First-principles data

HSE03 predicts that a two-dimensional crystal of Zr2Se3Te (space group Cm, monoclinic) (1 layer) (remark: doubtful: this k-mesh is coarse for a metal) has a CBM depth below vacuum of 5.0 eV.